DFT results

PBE+D3(BJ) gives O1-nickel dioxide in P-3m1, #164 (+0.75% biaxial strain in the (0001) plane) a lowest optical phonon at the zone centre (negative if imaginary) of 475.9 cm⁻¹.
PET-OMat-S (machine-learned potential) gives titanium phosphide in P6<sub>3</sub>/mmc, #194 a volume of 15.5 Å³/atom.
PBEsol gives CsPbIF<sub>2</sub> in P4/mmm, #123 a volume of 31.8 Å³/atom.
LDA predicts that tungsten molybdenum rhenium telluride (W<sub>2</sub>MoReTe<sub>8</sub>) in Pm, #6 (at 4 GPa) has a density of states within about 0.4 eV of the Fermi level of 0.409 states/eV per atom.
PBE0@PBE predicts that antifluorite Rb2Se in Fm-3m (+1.6% biaxial strain in the (110) plane) has a theoretical smallest direct gap of 3.521 eV.
PBEsol gives barium chloride in Pnma, #62 (-3.6% biaxial strain in the (001) plane) (remark: without LO-TO splitting) a highest zone-center phonon frequency of 213 cm-1.
SevenNet-0 (machine-learned potential) gives PbCd<sub>2</sub>SeTe<sub>2</sub> in Cm, #8 a lowest optical phonon at the zone centre (negative if imaginary) of 14.74 cm⁻¹.
MACE-MPA-0+D3(BJ) (machine-learned potential) predicts that YSc3B4O12 in R32 has a shear modulus (Hill average) of 40.45 GPa, a Young's modulus (Hill average) of 111.2 GPa, an elastic constant C11 of 270.1 GPa, an elastic constant C12 of 144.4 GPa, an elastic constant C13 of 88.87 GPa and an elastic constant C33 of 186.1 GPa.
PBE+D3 predicts that sodium beryllium sulfide (Na<sub>2</sub>Be<sub>3</sub>S<sub>4</sub>) in P-6m2, #187 (remark: doubtful: it includes the strain energy of another functional's geometry) has a formation energy of -1.01 eV/atom.
rVV10 gives ScGeSbTe<sub>4</sub> in R3m, #160 a formation energy of -0.49 eV/atom.
PBEsol gives titanium monosulfide in P6<sub>3</sub>/mmc, #194 (-1.6% uniaxial strain along [0001]) a density of states within about 0.2 eV of the Fermi level of 0.610 states/eV per atom, an energy relative to the unstrained cell of 3.265 meV/atom and a uniaxial stress, positive in tension of -4.032 GPa.
WC predicts that Ag3BrI2 in P-3m1 has a lowest optical phonon at the zone centre (negative if imaginary) of 37.27 cm⁻¹.